First-principles data

| Crystal | Symmetry | Functional | Result |
|---|---|---|---|
| Ti-Co-Bi compound TiCoBi | F-43m | r²SCAN | calculated density 9.77 g/cm³; energy relative to competing phases 1 meV per atom; crystal binding energy relative to isolated atoms 4.17 eV/atom |
| Rb21Ge5O4 | I-4 | GGA-PBEsol | calculated density 2.17 g/cm³; DOS at the Fermi level 0.49 per eV per atom |
| SrWSiN4 | Pca2_1 | r²SCAN | calculated density 5.22 g/cm³; energy relative to competing phases 9 meV per atom; crystal binding energy relative to isolated atoms 5.88 eV/atom |
| BiAl2Sn3P2S12Br | P1 | r²SCAN+rVV10 | calculated density 3.38 g/cm³; crystal binding energy relative to isolated atoms 3.71 eV/atom |